Simulation summary

[HSE06] amorphous indium gallium zinc oxide with an atomic ratio of In:Ga:Zn = 1:4:1, O vacancy holding one H (charge 0; as H on metal; the missing O was bonded to 2 Ga and 1 Zn; nearest metals Ga at 1.8 Å, Ga at 1.9 Å, Zn at 2.1 Å, Zn at 3.5 Å and In at 3.7 Å) (remark: not checked against measurements; a learned potential made the glass; it may ionize in a larger cell): energy of charge state q minus the mean energy of states q−1 and q+1 (q is never stable when positive) = 0.29 eV
[RPBE] Nb [Im-3m], Au migration by the vacancy mechanism, path: the lowest for long-range travel, on Nb's site, paired with a vacancy of Nb (remark: an unconfirmed saddle; the same calculation in PBEsol missed its lab check): lowest eigenvalue of the saddle-point elastic dipole tensor relative to the orientation-averaged ground state (positive for lattice expansion) = -3.6 eV, intermediate principal component of the activation elastic dipole, saddle point minus orientation-averaged ground state (positive if it expands the crystal) = 3.6 eV, max. principal value of the migration dipole tensor, transition state minus orientational average of the ground state (> 0 for expansion) = 3.6 eV
[r2SCAN on HSE06 geometries] 3C-SiC [F-43m], Mn on Si's site, 3C polytype, charge +1, spin 1, about Td symmetry, nucleus: C with 3 Si at 1.91 Å and 1 Mn at 1.92 Å, 1.92 Å from the atom with the most spin, mean of 4 alike (remark: may be spin-contaminated): net spin within the atom's Voronoi cell = -0.088 electrons
[RPBE//rev-vdW-DF2] the reaction cyclo[CH2CH2CH2CH2CH]* → cyclo[CH2CH2CH2CHCH]* + H* on Al/Ru-terminated RuAl(110): energy barrier for the surface reaction from the adsorbed initial state = 0.10 eV
[optB88-vdW//rev-vdW-DF2] Pt(cyclo-CCHCHCHCH)* → Pt* + cyclo-CCHCHCHCH* on Pt(111) (remark: the same calculation in rev-vdW-DF2 missed its lab check; an adsorbate's ring lies on the surface, and has nearly left its metal; the saddle has no imaginary mode on a rigid slab): energy barrier for the surface reaction from the adsorbed initial state = 0.92 eV
[harmonic transition-state theory on RPBE//rev-vdW-DF2] reaction Cu(P(CH3)3)(acac)* → Cu(P(CH3)3)* + acac* on Al-terminated θ-CuAl2(001) precovered with 16.4 H per nm², 1.83 nm² cell, acac: acetylacetonate (remark: the surface itself rearranges; the layer rearranges into a higher form than its reference, and a lower one may exist; may include a further rebuilding of the surface; may be too fast, as any rise to the separated fragments isn't counted; further bonds break past the saddle): log₁₀ of the reaction probability per gas-surface collision at 300 °C, without blocking by the layer = -15.4
[RPBE at r2SCAN's lattice] wurtzite GaN, complex formed by P incorporated on the N sublattice and P incorporated on the N sublattice, defect charge 0, Cs point symmetry: mean P–Ga distance (defect P to 4 Ga neighbours) = 2.198 Å
[r2SCAN] ZrO2 (polar orthorhombic, No. 29) doped with Si and Ti on 3.12% and 3.12% of the cation sites respectively, cell and ions relaxed to zero stress, single Zr30SiTiO64 SQS cell (remark: not checked against measurements; the polar phase is strongly distorted): a = 5.302 Å, unit-cell edge b = 5.072 Å, lattice parameter c = 5.085 Å
[ωB97M-V//ωB97X-D3(BJ)] precursor complex in the gas-phase ligand metathesis of MoH2(O)Cl2 with BH3 giving MoH3(O)Cl and BH2Cl, multiplicity: singlet (remark: not checked against measurements): ΔH(298 K) relative to separated reactants = -54.2 kJ mol⁻¹
[harmonic transition-state theory on optB88-vdW//rev-vdW-DF2] reaction cyclo[C(CH2CH3)CH2CH2CHCH]* → EtCpH* + H* on Rh(100), EtCpH: 1-ethylcyclopentadiene (remark: the same calculation in rev-vdW-DF2 missed its lab check on barriers): log10 of the forward rate constant in s⁻¹ at 200 °C = 10.8, log10 of the forward rate constant in s⁻¹ at 300 °C = 11.1, log10 of the forward rate constant in s⁻¹ at 400 °C = 11.3, common logarithm of the rate constant of the back reaction in s⁻¹ per site, at 300 °C and unit coverages = 6.8
[r2SCAN+rVV10] monoclinic HfO2(001) hydroxylated to 7.6 bridging OH/nm², reaction O-Zr(NMe2)3* + H2O → O-Zr(NMe2)2(OH)* + HNMe2 (co-reactant's ligand exchange; following O-H* + Zr(NMe2)4 → O-Zr(NMe2)3* + HNMe2; the grafted Zr is bonded to two O and one OH of the surface), 1.06 nm² surface cell: vacuum-referenced highest occupied level of the unreacted slab = -4.88 eV, pre-reaction slab LUMO (vs. vacuum) = -1.81 eV, surface-normal dipole of the simulation cell at the TS minus that of the surface before reaction (positive outwards) = 0.24 e Å
[r2SCAN ΔSCF on r2SCAN+rVV10 geometries] bare hexagonal La2O3(0001), surface O atom (bonded to 3 La, and to C of the adsorbate; 0.4 Å above the adsorbate-free surface's top heavy atom) beside intact adsorbed acetylacetone (enol), coverage 0.83 per nm² (remark: its lab check passed, but had no case like this; the substrate's O line converged slowly; at best metastable, as a reacted form is lower): O 1s XPS shift due to initial-state effects, measured from the substrate's own peak = 1.27 eV
[r2SCAN+rVV10] 6-layer stack of BN in Ab Bc Ab Ca Bc Ca stacking, stacking sequence read from the bottom up, capital letters denote anions (remark: not checked against measurements): difference in mean electrostatic potential at the atomic sites (layer 2 minus layer 1, counted from the bottom) = 139.2 mV, electron transfer into layer 2 from the underlying layer 1 = -3.30 ×10¹² cm⁻², difference in mean electrostatic potential at the atomic sites (layer 3 minus layer 2, counted from the bottom) = -118.1 mV, electron transfer into layer 3 from the underlying layer 2 = 3.23 ×10¹² cm⁻², difference in mean electrostatic potential at the atomic sites (layer 4 minus layer 3, counted from the bottom) = -125.1 mV, electron transfer into layer 4 from the underlying layer 3 = 3.23 ×10¹² cm⁻²
[HSE06 + a hydrogenic model with r2SCAN's band mass] B1 PbS, Cu incorporated on the Pb sublattice (remark: spin-orbit coupling matters here, and is left out; less sure for a partly filled d or f shell; this method missed its lab check): (0/−1) acceptor level above the valence band = 0.00 eV, (0/−1) acceptor level below the conduction band = 0.80 eV
[r2SCAN ΔSCF] amorphous In-Ga-O with In:Ga = 1:5, O atom (of a hydroxyl; neighbours Ga at 1.95 Å (which has 5 O), In at 2.20 Å (6 O); H at 0.969 Å; 0.97 Å from the defect) at interstitial H (charge -1; as a hydroxyl; nearest metals Ga at 2.5 Å, In at 2.7 Å, Ga at 2.7 Å, Ga at 2.9 Å and Ga at 2.9 Å) (remark: a learned potential made the glass; metals trap two of the electrons, and in HSE06 such forms are almost never as stable as charge +1; without the cell's charged background, about 0.2 eV higher per unit of positive charge): O 1s chemical shift in binding energy, referenced to the average of all O sites in the defect-free film = 0.79 eV
[PBEsol on r2SCAN+rVV10 geometries] short-circuited Pt(111)/Hf0.5Zr0.5O2(111)/Pt(111) capacitor with the film in the ferroelectric Pca2_1 phase, 6 cation planes thick, ordered alloy, fcc Pt strained to fit the film, abrupt single-domain model, polarization counted from cubic fluorite, with Ta in place of all the outermost cations and 1/2 O added for each outermost cation at its top interface, at the bottom electrode (remark: the same calculation in r2SCAN+rVV10 missed its lab check; an electrode reconstructed; includes any change in the interface's bonding): ΔΦB for electrons (P away from electrode − P toward electrode) = -0.07 eV
[LAK on r2SCAN geometries] amorphous indium gallium zinc oxide with an atomic ratio of In:Ga:Zn = 2:3:1, O atom (bonded to 1 Ga and 2 Zn; to 1 In, 1 Ga and 2 Zn without the defect; 3.07 Å from the defect) at an O vacancy (charge +2; the missing O was bonded to 2 In and 2 Zn; nearest metals In at 1.8 Å, Zn at 2.0 Å, Zn at 2.3 Å, In at 3.0 Å and Ga at 3.3 Å) (remark: such values missed their lab check; a learned potential made the glass): ¹⁷O NMR quadrupolar coupling parameter C_Q = 3.45 MHz
[HSE06 ΔSCF on r2SCAN+rVV10 geometries] bare Ge(100) in the p(2×2) buckled-dimer reconstruction, O atom (bonded to C; one of 2 alike) of intact adsorbed CoCp(CO)2, at a coverage of 0.78/nm² (remark: its lab check passed, but had no case like this; less sure, as electrons probably drifted into a level that the hole pulls down): EB(O 1s) (adsorbate-free surface E_vac = 0, calibrated to one experimental line) = 538.84 eV
[r2SCAN+rVV10 on rev-vdW-DF2 geometries] bare Co(0001) surface, ordered monolayer of the phosphonic acid C12H24F3O3P (R-PO(OH)2 → RPO3H* + ½ H2, R = 12,12,12-trifluorododecyl), grafting density 3.17 molecules/nm², 1 per simulation cell (remark: this kind of calculation missed its lab check; such changes were mostly too negative): work function difference (coated minus uncoated) = -0.32 eV
[harmonic transition-state theory on optB88-vdW//rev-vdW-DF2] the reaction Al(Me-amd)Cl* → AlCl* + Me-amd* on Al-terminated NiAl(100), Me-amd: N,N'-dimethylacetamidinate (remark: the same calculation in rev-vdW-DF2 missed its lab check on barriers): log10 of the forward rate constant in s⁻¹ at 200 °C = 6.0, log10 of the forward rate constant in s⁻¹ at 300 °C = 7.4, log10 of the forward rate constant in s⁻¹ at 400 °C = 8.4
[LAK on r2SCAN geometries] R3m-phase InGaZnO4 doped on the In site at Re/(Re + In) = 11.1 at.% (1.4×10²¹ Re atoms/cm³), periodically doped crystal, Ga and Zn segregated by layer, neutral dopants, cell held at the pristine r2SCAN size and shape, no spin-orbit interaction (remark: not checked against measurements): Fermi energy referenced to the CBM (RBA, dopant-free host, same electron density) = 1.309 eV, rigid-band density of states at the Fermi level of the undoped host at the same electron concentration = 2.1e+21 per eV per cm³
[r2SCAN+rVV10] P42/nmc tetragonal ZrO2, Al on 12.5% of cation sites, compensating O vacancies on 3.12% of O sites, film constrained in plane to the (001) net of the polar phase, biaxially strained by -2%, own lowest-energy orientation, alloy modeled by one Zr28Al4O62 SQS (remark: not checked against measurements; the tetragonal cell is distorted, and is tetragonal only on average): shortest pseudocubic lattice parameter = 4.915 Å, intermediate pseudo-cubic cell parameter = 5.116 Å, largest pseudocubic lattice parameter = 5.171 Å
[DD-PBE0 on HSE06 geometries] beta-Ga2O3, complex formed by Fe incorporated on the Ga sublattice and Li incorporated on the Ga sublattice, charge -2, spin 5/2, on the Ga site with 6 O at a mean 2.00 Å and the Ga site with 6 O at a mean 2.00 Å, about C1 symmetry, nucleus: O with 2 Ga at 1.82 to 1.84 Å and 1 Fe at 1.99 Å, 1.99 Å from the atom with the most spin: ¹⁷O Fermi contact term = -15.5 MHz, ¹⁷O anisotropic hfi parameter (A∥ − a)/2 = -1.95 MHz, oxygen-17 quadrupole coupling constant (QCC) = 5.93 MHz, net spin within the atom's Voronoi cell = 0.091 electrons
[PBEsol ΔSCF on r2SCAN+rVV10 geometries] bare Mo(110), surface Mo atom (bonded to 2 H and 10 Mo, and to 2 C of the adsorbate; level with the adsorbate-free surface's top heavy atom) beside reacted SiH3(NEt2) (split into C4H11NSi (on Mo) and 2 × H (on Mo)), coverage 0.89 per nm² (remark: its lab check passed, but had no case like this; other products may be lower): Mo 3d5/2 binding energy (referenced to the Fermi level, calibrated to one measured line) = 227.92 eV, XPS chemical shift of Mo 3d5/2 from the substrate component = 0.02 eV
[r2SCAN ΔSCF on r2SCAN+rVV10 geometries] amorphous SiO2 bearing 4.1 OH groups per square nanometer, C atom (in a molecule with no bond to the surface; bonded to 3 H and C; 2.9 Å above the adsorbate-free surface's top heavy atom) of intact adsorbed (3-aminopropyl)triethoxysilane, at a coverage of 0.69/nm² (remark: not checked against measurements; one small patch, and a learned potential made the glass; the surface is metastable, as it has a lower form): core-level C 1s binding-energy shift (relative to C bonded to 3 H and C in gaseous APTES) = 0.86 eV, initial-state part of the C 1s shift (relative to C bonded to 3 H and C in gaseous APTES) = 1.34 eV
[ωB97M-V/SMD//B3LYP-D4] fourth transition state in the aqueous cleavage of the Si-N bond of SiF3-NHSi(CH3)3 (a cluster model of SiCN) by F⁻, 3 further explicit waters, etchant at 1 mol/L, associative path; at this point: Si-N breaks: Wiberg bond order (WBO) of the silicon–nitrogen bond to the leaving group = 0.05, IAO charge on the central Si atom = 2.03 e, charge of the departing N atom in the intrinsic atomic orbital basis = -1.01 e
[r2SCAN] amorphous In-Zn-O with In:Zn = 2:1, In atom (bonded to 5 O; to 6 O without the defect; 2.49 Å from the defect) at an O vacancy with one H 3.3 Å away (charge -1; as H on metal; the missing O was bonded to 3 In and 1 Zn; the metals nearest to the vacant site are In at 1.8 Å, In at 1.9 Å, In at 2.0 Å, In at 3.4 Å and In at 3.5 Å) (remark: not checked against measurements; a learned potential made the glass; metals trap two of the electrons, and in HSE06 such forms are almost never as stable as charge +1; without the cell's charged background, about 0.2 eV higher per unit of positive charge; with the core hole its sign may differ): In 1s BE shift (initial state only) vs. mean In BE of the defect-free film = -0.29 eV, initial-state ΔBE(In 1s) vs. the same atom without the defect = -0.01 eV
[ωB97M-V/SMD//B3LYP-D4 with no outer waters] dication [Sn(C2H8N2)(C2H9N2)(OH)]²⁺ in water, distorted seesaw, singlet, ligand bound by 3 amine N, protonated at amine N; ligand, in any protonation state: ethylenediamine: lowest Sn–N(amino) Wiberg bond order = 0.30, highest Wiberg index of the Sn–N(amine) bonds to the ligand = 0.43, tin–hydroxo Wiberg bond order (WBO) = 0.56
[DD-PBE0 on HSE06 geometries] cubic Y2O3, complex formed by Al incorporated on the Y sublattice and Hf incorporated on the Y sublattice, charge 0, spin 1/2, on the Y site with 6 O at a mean 2.28 Å and the Y site with 6 O at a mean 2.28 Å, about C1 symmetry, nucleus: O with 1 Hf at 2.08 Å and 3 Y at 2.27 to 2.33 Å, 4.16 Å from the atom with the most spin: ¹⁷O Fermi contact term = -14.8 MHz, ¹⁷O anisotropic hfi parameter (A∥ − a)/2 = -2.48 MHz, oxygen-17 quadrupole coupling constant (QCC) = -0.89 MHz, net spin within the atom's Voronoi cell = 0.055 electrons
[ωB97M-V//r2SCAN+rVV10] six-coordinated surface site of ScF3(100), ligand transfer F* + Si(CH3)4 → CH3* + SiF(CH3)3, which hands CH3 to a top Sc atom (originally bonded to 6 F), surface unit cell of 1.62 nm² (remark: not checked against measurements): adsorption energy of the unreacted molecule (negative = exothermic) = -0.86 eV, net reaction energy including product desorption, relative to the separated reactants = 1.15 eV, energy of the adsorbed products relative to the separated reactants, before desorption = 0.28 eV, product desorption energy = 0.88 eV, ΔE (separated reactants → separated products, most stable surface structure found) = 0.97 eV
[HSE06] monoclinic ZrO2, complex formed by F incorporated on the O sublattice and N incorporated on the O sublattice, charge +1, spin 1/2, on the O site with 3 Zr at a mean 2.09 Å and the O site with 3 Zr at a mean 2.09 Å, about C1 symmetry, nucleus: Zr with 5 O at 2.04 to 2.23 Å, 1 F at 2.20 Å and 1 N at 2.20 Å, 2.2 Å from the atom with the most spin (remark: this charge is never the stable one): f-projected spin magnetization within the atom's PAW sphere = 0.001 electrons
[ωB97M-V without VV10//ωB97X-D3(BJ)] gaseous Hf(NMe2)3(O2CH), name: tris(dimethylamido)(formato)hafnium (remark: not checked against measurements): mean static electronic polarisability = 24.2 Å^3